Simulation summary

tetragonal LaCuOS(001) with a trigonal NiTe2(0001) overlayer / r²SCAN+rVV10 (remark: this method failed a lab check: work of separation) / ideal work of separation (W_sep) 0.873 J/m^2
R-3m Sb(0001) on C2/c CaAl4O7(110), fit 2 / r²SCAN+rVV10 (remark: this method failed a lab check: work of separation) / ideal work of separation (W_sep) 0.649 J/m^2
film of Ag(001) on BeAl2O4(101) / r²SCAN+rVV10 (remark: this method failed a lab check: a work of adhesion's change between two substrates) / separation work 0.830 J/m^2 / adhesion work (no more than twice the surface energy of the metal) 0.827 J/m^2 / equilibrium contact angle 111 degrees
cubic CdS(100) on a cubic InP(100) substrate, fit 2 / r²SCAN+rVV10 with HSE06 band edges / valence band discontinuity ΔEv (positive if higher in the film) -0.592 eV / conduction band discontinuity ΔEc (positive if higher in the film) 0.136 eV [observed: the interface of InP with CdS: valence band offset = 0.77 eV (in size, (100) face, crystalline CdS on InP(100), photoemission), conduction band offset = 0.3 eV (in size, (100) face, crystalline CdS on InP(100), photoemission)]
cubic ScPtSb(110) on a cubic Ge(110) substrate, fit 2 / r²SCAN+rVV10 with HSE06 band edges / valence band discontinuity ΔEv (positive if higher in the film) -0.0414 eV / conduction band discontinuity ΔEc (positive if higher in the film) 0.0647 eV
Al0.6Ti0.4O1.7/GaN / DFT-r2SCAN (remark: a learned potential made the glass) / density ρ of the insulating film 3.10 g/cm3 / ε_inf (insulator) 3.41
Pbcn V2C(110) on P42/mmc PtS(101) / r²SCAN+rVV10 / shortest nearest-neighbour distance across the interface 2.20 Å / potential step due to the interface dipole -1.46 eV
P63/mmc LiO(11-20) on R3m RbIO3(11-20), fit 2 / r²SCAN+rVV10 with HSE06 band edges / valence band discontinuity ΔEv (positive if higher in the film) 0.445 eV / conduction band discontinuity ΔEc (positive if higher in the film) 1.22 eV